Calculated properties

crystal; system; functional; remark; frequency of the highest harmonic H mode [cm⁻¹]; Bader net charge on hydrogen [e]
substitutional H on an O site (H_O) in low-density amorphous InGaZnO₄ (5.53 g/cm³); H attached to both Ga (1.65 Å) and In (2.27 Å), 2.57 Å from the closest O, charge state q = +1; DFT-r2SCAN; "a learned potential made the glass; this method's wavenumbers just missed their lab check"; 1565; -0.45
H_O in a-InGaO (In:Ga = 2:1); H attached to both Ga (1.65 Å) and In (2.11 Å), 2.69 Å from the closest O, charge state q = +1; DFT-r2SCAN; "a learned potential made the glass; this method's wavenumbers just missed their lab check"; 1554; -0.48